First-principles data

| crystal | space group | case | functional | remark | result |
|---|---|---|---|---|---|
| intermetallic TiMoAl4 | Amm2, #38 | neutral vacant Ti site (Va_Ti), -1% biaxial epitaxial strain on (010) (ordered-phase indexing), 36-atom simulation cell | AM05 | - | density of states within about 0.4 eV of the Fermi level 0.608 states/eV per atom |
| Cd2SSe (11-20) | R3m, #160 | slab thickness = 8.4 Å | AM05 | - | surface energy 0.3 J/m² |
| NaAsF6 (001) | Fm-3m, #225 | slab thickness = 8.1 Å | GGA-PBEsol | - | electron affinity 4.6 eV |
| Mg2CdZnS2O2 | Pm | N substituting for O (next to 2 Mg), 12.5% N | r²SCAN | doubtful | largest spin moment on one atom 0.535 μB |